| Formula | Symmetry | Case | Functional | Remark | Result |
|---|---|---|---|---|---|
| reaction 27/2 NiSi(s) + NiCp(NO)(g) → 29/4 Ni2Si(s) + 1/4 Si3N4(s) + 1/2 SiO2(s) + 5 SiC(s) + 5/2 H2(g) | - | - | optB88-vdW//rev-vdW-DF2 | this method missed its lab check, putting depositions too far uphill | electronic energy change of the reaction, ΔE -8.98 eV; thermodynamic driving force as ΔG of reaction at 200 °C, each gas at 1 bar -9.77 eV; thermodynamic driving force as ΔG of reaction at 300 °C, each gas at 1 bar -9.84 eV; thermodynamic driving force as ΔG of reaction at 400 °C, each gas at 1 bar -9.90 eV |
| Ru | P6₃/mmc | N interstitial defect, most stable position, N coordination: 6 Ru | DFT-r2SCAN | - | nearest N–Ru separation 2.01 angstrom; shortest distance from N to any Ru site of the undistorted host lattice 1.89 angstrom |
| S at the Σ5 (001) twist grain boundary in fcc Cu | - | substituting for Cu, 3.13 solute atoms per nm² | r2SCAN + Landauer transport | this method missed its lab check on pure metals' clean boundaries; the solute changed the boundary's structure; may not be converged | excess specific resistance relative to the clean boundary 0.521 fΩ m²; AR 0.679 fΩ m²; 1 − T̄ (T̄ = mean electron transmission probability) 42.9 %; Landauer conductance per unit area 0.6315 ×10¹⁵ S/m² |
| amorphous InGaZnO4 (cooled at 3 K/ps) | - | O atom (bonded to 1 In, 2 Ga and 1 Zn; 2.87 Å from the defect) at an O vacancy holding one H (charge +1; as H on metal; the missing O was bonded to 2 In and 1 Ga; nearest metals Ga at 1.8 Å, In at 2.0 Å, In at 2.4 Å, Zn at 3.2 Å and Zn at 3.3 Å) | HSE06 on r2SCAN geometries | such values missed their lab check; a learned potential made the glass | ¹⁷O QCC (C_Q) -0.92 MHz |